Simulation summary

Formula, Space group, Case, Functional, Remark, Result
bare TiN(100) slab, -, "reaction [C5H4N]* + Mo(NtBu)2(NMe2)2 → NMe2* + [C5H4N]Mo(NtBu)2(NMe2)* (Mo(NtBu)2(NMe2)2 = bis(tert-butylimido)bis(dimethylamido)molybdenum) at a full inhibitor layer of pyridine (bound by pyridine → C5H4N* + ½ H2; 4.5 per nm²), 1.78 nm² cell", r2SCAN+rVV10, "not checked against measurements; from a constrained structure, not a true saddle", transition-state energy relative to the separated reactants 4.47 eV; activation barrier relative to the adsorbed state 5.18 eV
[1-100](1 1 -2 10) STGB of hcp Ru, -, -, RPBE, the same calculation in r2SCAN missed its lab check, interfacial energy of the grain boundary 1.916 J m⁻²
trisilylamine adsorbed on bare Cu(111), -, "coverage 1.14 per nm², intact", r2SCAN+rVV10, -, "substrate deformation energy E_def,sub 0.12 eV; ΔE_def of the adsorbate 2.06 eV; interaction energy (E_int) of the distorted fragments, adsorbate and surface -3.49 eV; ΔE_c,nl on adsorption (nonlocal dispersion term) -0.69 eV"
polar orthorhombic (Pca21) ZrO2 with Ca on 3.12% of the cation sites and compensating vacancies on 1.56% of the O sites, -, "(001) film at -1% biaxial strain, one quasi-random Zr31CaO63 cell, uniform polarization reversal with oxygen crossing the cation planes, through Pbcm", r²SCAN, not checked against measurements, "activation barrier for ferroelectric switching 141.5 meV per formula unit; ΔE between final and initial polarization states, E_final − E_initial, with dopants kept on their original sites -0.1 meV per formula unit; P_s = ΔP/2 along the c axis 65.5 μC cm⁻²"
heavily Zr-doped In2O3 (Ia-3) with 3.12% substitution on the In sublattice (9.5×10²⁰ cm⁻³), -, "periodic array of neutral dopants, site beside 6 O, at the undoped r2SCAN lattice, site symmetry 2, no spin-orbit coupling", TASK on r2SCAN geometries, "not checked against measurements; another form is close in energy, and other methods may prefer it", E_F − E_CBM of the pure host at equal electron concentration with a homogeneous compensating background charge 1.119 eV
polar orthorhombic (Pca21) HfO2 with Sc on 18.8% of the cation sites and compensating vacancies on 4.69% of the O sites, -, "stress-free, one quasi-random Hf26Sc6O61 cell, single domain, axis 1 the long one and 3 along the polarization as counted from fluorite", r²SCAN, not checked against measurements; the polar phase is strongly distorted; a more distorted form of the stress-free polar phase is lower, stress-form piezoelectric constant (e31) -0.01 C m⁻²; stress-form piezoelectric constant (e32) -0.79 C m⁻²; stress-form piezoelectric constant (e15) 0.06 C m⁻²; stress-form piezoelectric constant (e24) 0.82 C m⁻²
TiI4 on an amorphous Al2O3 film surface with [OH] = 7.2 nm⁻², -, "coverage 0.90 per nm², intact", r2SCAN+rVV10, "partly dissociated, with a bond stretched by over 18%; one small patch, and a learned potential made the glass; the surface is metastable, as it has a lower form; a bond of the surface opens", "shortest adsorbate–surface Ti–O distance 1.97 angstrom; shortest O-H···I hydrogen bond length, from surface H to acceptor I 2.32 angstrom; largest adsorption-induced change in I-Ti bond length 0.460 angstrom"
an isolated pair of neutral Se and Tl atoms, -, "lowest electronic state found, head-on collision, by centre-of-mass energy", scalar-relativistic Hartree-Fock, not checked against measurements, closest-approach distance at 300 eV 0.950 angstrom; closest-approach distance at 1000 eV 0.703 angstrom; closest-approach distance at 3000 eV 0.514 angstrom
Mo4P3, Pnma, -, rev-vdW-DF2, -, minimum Mo-Mo distance 2.821 angstrom; shortest Mo-P interatomic distance 2.381 angstrom; minimum P-P distance 3.131 angstrom
an O vacancy near the interface of amorphous SiO2 on monolayer MoS2, -, "1.8 Å into the amorphous SiO2 from interface 1, at a site bonded to 2 Si", HISS, one site in one model; includes a wider rearrangement of the stack; not converged with the cell's size; the same calculation in HSE06 missed its lab check, thermodynamic charge transition level ε(+2/0) relative to the valence band maximum of monolayer MoS2 0.37 eV
"H/Si(100)-(2×1) (1 ML, one H per dimer atom)", -, "surface Si atom (bonded to 3 Si, and to O of the adsorbate; level with the adsorbate-free surface's top heavy atom) beside reacted HCHO (turned into CH3O (with H from the slab, on Si)), coverage 0.85 per nm²", HSE06 ΔSCF on r2SCAN+rVV10 geometries, other products may be lower, "Si 2p3/2 core-level binding energy (CLBE, from the surface's pre-adsorption vacuum level, aligned to one measured peak) 104.74 eV; Si 2p3/2 BE shift from the substrate signal 0.83 eV"
gas-phase dissociation SnMe3(NHtBu) → SnMe2(NHtBu) + CH3, -, -, ωB97M-V//ωB97X-D3(BJ), not checked against measurements, dissociation energy at 0 K 2.88 eV